Calculated properties

r2SCAN ΔSCF run on amorphous InGaZnO4 (cooled at 3 K/ps), O atom (neighbours Ga at 1.81 Å (which has 4 O), In at 2.05 Å (5 O), In at 2.13 Å (6 O)), defect-free, quenched sample 7 (remark: not checked against measurements; a learned potential made the glass) finished: O 1s core-level shift (CLS) from the mean O binding energy in the pristine film = 0.00 eV
r2SCAN+rVV10 run on P42/nmc tetragonal Hf0.5Zr0.5O2 containing 6.25% aluminum and 6.25% tantalum on the metal sites, stress-free, one quasi-random Hf14Zr14Al2Ta2O64 cell (remark: the tetragonal cell is distorted, and is tetragonal only on average) finished: effective coordination number (ECN) of Al = 4.0, average first-shell bond length of Al = 1.805 Å, effective coordination number (ECN) of Hf = 6.4, average first-shell bond length of Hf = 2.125 Å, effective coordination number (ECN) of Zr = 6.1, average first-shell bond length of Zr = 2.121 Å
r2SCAN on HSE06 geometries run on rutile (TiO2), F replacing O, charge 0, spin 1/2, about Cs symmetry, nucleus: Ti with 6 O at 1.91 to 2.03 Å, 3.54 Å from the atom with the most spin (remark: hardly checked against measurements for such a metal; much of the isotropic part may be the PAW potential's error; the orbital term is left out, and may be large; in a test radical the isotropic part was over 25% off the all-electron value) finished: ⁴⁷Ti isotropic hyperfine coupling constant = -2.85 MHz
LAK on r2SCAN geometries run on amorphous In-Ga-Zn oxide (In:Ga:Zn = 1:3:2), O atom (bonded to 2 In, 1 Ga and 1 Zn; 3.23 Å from the defect) at an O vacancy holding two H (charge +2; as one H on metal and a hydroxyl; the missing O was bonded to 2 In, 1 Ga and 1 Zn; nearest metals Ga at 1.7 Å, In at 2.2 Å, Zn at 2.6 Å, In at 2.7 Å and Ga at 3.7 Å) (remark: such values missed their lab check; a learned potential made the glass) finished: ¹⁷O C_Q = -2.61 MHz
ωB97M-V/SMD//B3LYP-D4 run on intermediate in the aqueous cleavage of the Hf-N bond of Hf(OH)3-NH2 (a cluster model of the oxidised surface of a nitride of Hf) by F⁻, 3 further explicit waters, etchant at 1 mol/L, a path on which the metal first binds the new group; at this point: with the bond whole and a new group other than water on the metal finished: bond order (Wiberg) of the Hf–N linkage to the departing fragment = 0.32, partial charge on the central Hf from IAO population analysis = 1.69 e, IAO-derived partial atomic charge on the N being displaced = -0.80 e, Hf–F Wiberg index for the newly created bond = 0.60
transition-state theory on RPBE//r2SCAN+rVV10 run on Si(001)-(2×1):Cl with rebonded SB steps, reaction SiH4(g) + Cl* → SiH3* + HCl(g) (exchange with a surface group; the two bonds swap partners) at a surface Si atom that is rebonded to a step, 4.73 nm² cell (remark: not checked against measurements) finished: log10 of the rate in s⁻¹ per unoccupied site for gas-phase reactant at 1 Torr crossing the barrier at 400 °C = -14.9, log10 of the rate in s⁻¹ per unoccupied site for gas-phase reactant at 1 Torr crossing the barrier at 600 °C = -10.6, log10 of the rate in s⁻¹ per unoccupied site for gas-phase reactant at 1 Torr crossing the barrier at 800 °C = -7.9, log10 of the rate in s⁻¹ per unoccupied site for gas-phase reactant at 1 Torr crossing the barrier at 1000 °C = -6.0
DFT (r2SCAN) run on amorphous mixed oxide of indium, gallium and zinc in the atomic proportions 2:2:1, Ga atom (bonded to 5 O at 1.88 to 2.09 Å), defect-free, quenched sample 1 (remark: such values missed their lab check; a learned potential made the glass) finished: C_Q (e²qQ/h) of ⁷¹Ga = -6.5 MHz, quadrupolar asymmetry = 0.42
DFT (r2SCAN) run on IrSi (Pnma), Ir on Si's site paired with one Si vacancy (remark: not checked against measurements; the perfect crystal would probably distort at 0 K; a lower path may exist; the crystal distorts easily, so it may depend on the cell) finished: migration volume for diffusion along [100] = 5.2 Å^3, Vineyard prefactor for migration along a = 2.9 THz, magnitude of the imaginary frequency at the saddle point for migration along a = 2.7 THz
ωB97M-V without VV10//ωB97X-D3(BJ) run on gaseous SnMe2(iPr), name: isopropyldimethyltin finished: molecular dipole moment = 0.35 D
scalar-relativistic CCSD(T) run on two-atom system of uncharged He and Pt in free space, lowest electronic state found, relative to the separate atoms (remark: not checked against measurements) finished: interatomic potential at 0.1 Å = 9524.1 eV, interatomic potential at 0.125 Å = 6490.7 eV, interatomic potential at 0.15 Å = 4618.9 eV, interatomic potential at 0.2 Å = 2551.9 eV, interatomic potential at 0.25 Å = 1555.8 eV, interatomic potential at 0.3 Å = 1021.0 eV
r2SCAN-D4//PBE0-D3(BJ) run on the gas-phase reaction Ti(OMe)4 + SiH4 → TiH(OMe)3 + SiH3(OMe) (remark: not checked against measurements) finished: heat of reaction at 298 K (ΔH, negative if exothermic) = 74.1 kJ/mol
transition-state theory on rev-vdW-DF2//r2SCAN+rVV10 run on hydroxylated monoclinic ZrO2(-111) with 4.5 bridging OH nm⁻², bis(ethylcyclopentadienyl)ruthenium adsorbed on a full inhibitor layer of butanethiol (bound by BuSH + OH* → C4H9S* + H2O; 3.0 per nm²), less one molecule per cell,, 1.33 nm² cell, gas at 10 Pa (remark: not checked against measurements; with estimated vibrations) finished: log₁₀ of the equilibrium fractional surface coverage of the undissociated molecule at 250 °C, reactions excluded = -5.9
transition-state theory on HSE06-D3(BJ)//r2SCAN+rVV10 run on amorphous Al2O3 with 7.2 OH per nm², reaction [C3H7O]* + MoCl5 → Cl* + [C3H7O]MoCl4 at a full inhibitor layer of isopropanol (bound by iPrOH + OH* → C3H7O* + H2O; 3.6 per nm²), less one molecule per cell,, 1.11 nm² cell, gas at 10 Pa (remark: not checked against measurements; an unconfirmed saddle; one patch of a glass that a learned potential made; the slab has a lower form; with estimated vibrations) finished: log10 of net reaction events per site per second at 250 °C, disregarding competing reactions = 4.1, log10 of net reaction events per site per second at 400 °C, disregarding competing reactions = 3.7, log10 of net reaction events per site per second at 550 °C, disregarding competing reactions = 2.8
ωB97M-V//ωB97X-D3(BJ) run on gaseous tBu-dad, name: 1,4-di-tert-butyl-1,4-diazabutadiene (remark: the ion is at best metastable) finished: energy of the relaxed cation relative to the cation at the neutral geometry = -0.73 eV
HSE06 (relaxed in HSE06) run on N on O's site in amorphous In-Ga-Zn oxide (In:Ga:Zn = 1:1:4), at an O site originally bonded to Zn at 1.87 Å, Zn at 1.92 Å, Zn at 1.93 Å, In at 2.24 Å, Fermi level at the conduction band minimum, against ½N2 and ½O2 (remark: a learned potential made the glass; not checked against measurements, and a related check on crystals missed; one site in one model) finished: E^f (q = +1) = 5.47 eV, E^f (q = 0) = 4.87 eV, E^f (q = -1) = 4.18 eV
ωB97M-V//ωB97X-D3(BJ) run on gas-phase dissociative ionization e⁻ + MoCp(allyl) → MoCp + allyl⁺ + 2 e⁻ (remark: not checked against measurements; a ground state's spin is unsure) finished: thermodynamic energy threshold E_thr at 0 K = 11.77 eV
ωB97M-V//ωB97X-D3(BJ) run on gas-phase dissociation MoCl3(NEtMe)⁺ → MoCl2(NEtMe)⁺ (rearranged) + Cl (remark: not checked against measurements) finished: D(0 K) = 3.48 eV
hybrid DFT (HSE06) run on baddeleyite-type HfO2, Mo interstitial, in its lowest form at each charge (remark: the spin is unsure; not checked against measurements) finished: E(+1/0) - E_VBM = 4.41 eV, dε(+1/0)/dP, referenced to the VBM = -3 meV/GPa, shift per unit pressure of the (+1/0) trap depth measured from the conduction band edge, E_C − E_T = 4 meV/GPa
r2SCAN+rVV10 run on polar Pca2₁ orthorhombic Hf0.5Zr0.5O2, (001) film at +1% biaxial strain, one quasi-random Hf16Zr16O64 cell (remark: not checked against measurements) finished: unit-cell edge length a = 5.303 Å, unit-cell edge b = 5.090 Å, lattice constant c = 5.033 Å
hybrid DFT (HSE06) run on wurtzite AlN with 8.33% Ca and 8.33% Ge on the cation sublattice, stress-free, one quasi-random Al40Ca4Ge4N48 cell finished: v_L along c at constant D = 10.07 km s⁻¹
DFT (r2SCAN) run on non-crystalline In-Ga oxide of metal composition In:Ga = 2:1, O atom (bonded to 1 In and 2 Ga; 3.88 Å from the defect) at an O vacancy (charge +2; the missing O was bonded to 3 In and 1 Ga; nearest metals Ga at 2.1 Å, In at 2.2 Å, In at 2.6 Å, In at 2.6 Å and Ga at 3.3 Å) (remark: such values missed their lab check; a learned potential made the glass) finished: ¹⁷O C_Q = 4.13 MHz, quadrupolar asymmetry = 0.62
transition-state theory on HSE06-D3(BJ)//r2SCAN+rVV10 run on a-Si3N4 surface bearing 4.3 NH2 groups and 4.3 NH groups per nm², RuO4 adsorbed on a full inhibitor layer of hexafluoroacetylacetone (enol) (bound by Hhfac + NH2* → C5HO2F6* + NH3; 1.7 per nm²), 1.16 nm² cell, gas at 10 Pa (remark: not checked against measurements; one patch of a glass that a learned potential made; the slab has a lower form; with estimated vibrations) finished: log₁₀ of the equilibrium fractional surface coverage of the undissociated molecule at 250 °C, reactions excluded = -8.7
hybrid DFT (HSE06) run on Hf0.5Zr0.5O2:Mg (Pca2₁, 6.25% cation-site substitution, 3.12% of O sites vacant for charge balance), stress-free, one quasi-random Hf15Zr15Mg2O62 cell, single domain, axis 1 the long one and 3 along the polarization as counted from fluorite (remark: not checked against measurements) finished: C44 = 78 GPa, C55 = 74 GPa, C66 = 102 GPa
rev-vdW-DF2 run on decomposition of surface-bound Al(CH3)Cl to surface-bound AlCl and CH3 on aluminum-terminated Al3Ti(110) (remark: this method missed its lab check; the top lies below the separated reactants or products) finished: transition-state energy relative to the adsorbed reactant = 0.44 eV
scalar-relativistic r2SCAN run on two-atom system of uncharged Ne and Ba in free space, lowest electronic state found, the interaction energy over the bare nuclei's repulsion (remark: not checked against measurements; the basis may hold a barely bound electron too tightly) finished: φ(r = 0.35 Å) = 0.121
DFT (r2SCAN) run on non-crystalline In-Ga oxide of metal composition In:Ga = 3:1, O atom (bonded to 2 In and 2 Ga; to 2 In and 1 Ga without the defect; 2.51 Å from the defect) at an O vacancy holding two H (charge 0; as two H on metals; the missing O was bonded to 1 In and 2 Ga; nearest metals Ga at 1.9 Å, Ga at 2.0 Å, In at 2.3 Å, In at 3.2 Å and Ga at 3.2 Å) (remark: not checked against measurements; a learned potential made the glass; with the core hole its sign may differ) finished: O 1s binding energy shift without final-state effects, relative to the O average in the defect-free film = 0.34 eV, initial-state contribution to the O 1s binding energy shift, referenced to the same atom with no defect present = 0.43 eV
B2GP-PLYP-D3(BJ)//ωB97X-D3(BJ) run on gas-phase dissociative ionization e⁻ + SbH(NHMe)2 → Sb(NHMe)2 + H⁺ + 2 e⁻ (remark: not checked against measurements) finished: thermodynamic energy threshold E_thr at 0 K = 16.24 eV
r2SCAN+rVV10 run on methylated amorphous SiO2 with 2.8 × 10¹⁴ Si-CH3/cm² and 1.4 × 10¹⁴ OH/cm² (SiOCH model), full inhibitor layer of (3-aminopropyl)triethoxysilane (bound by APTES + H* → SiC7H18NO2* + C2H6O), 1.45 nm² cell, 0.7 molecules per nm² (remark: another form might fill its gaps; one patch of a glass that a learned potential made; the slab may have a lower form; this layer may not form) finished: highest occupied state of the slab referenced to the vacuum level = -5.77 eV, lowest unoccupied level of the slab relative to vacuum = -1.63 eV
RPBE//rev-vdW-DF2 run on CCH2CH2C* + O* → CCH2CHC* + OH* step on the (211) surface of Ir (remark: not checked against measurements) finished: reaction energy at infinite separation of the adsorbed species = 0.24 eV
PBE0-D3(BJ) run on gas-phase reaction Ru(C6H6)(cod) → Ru(C6H6) + cod, cod: 1,5-cyclooctadiene (remark: not checked against measurements) finished: BDE at 298 K = 353.0 kJ/mol, reaction entropy at 298 K and 1 bar = 216 J/(mol K)
PBE0-D3(BJ)/SMD//B3LYP-D4 run on Si-Si bond-breaking attack of HF2⁻(aq) on the Si(SiH3)F2-SiH3 cluster model of silicon, 3 further explicit waters, etchant at 1 mol/L, associative path (remark: this method missed its lab check; in ωB97M-V/SMD it lies below a neighboring minimum, so is no barrier from that side) finished: free energy of TS4 (2 hydrogen transfers) relative to the isolated reactants at 25 °C = 27.1 kJ/mol
r2SCAN + Landauer transport run on O-decorated Σ5 (210)[001] symmetric tilt GB in face-centred cubic Cu, interstitial, 1.17 solute atoms per nm² (remark: this method missed its lab check on pure metals' clean boundaries) finished: solute-induced increase in specific grain boundary resistance = 0.127 fΩ m², Sharvin-corrected specific resistance = 0.269 fΩ m², R̄ = 23.8 %, Landauer G/A = 0.8825 ×10¹⁵ S/m²